Zn3Au2La2 (C2/m) | r²SCAN | ε_2 at 3 eV excluding the intraband (Drude) term: 8.9 | ε_2 at 5 eV excluding the intraband (Drude) term: 6.9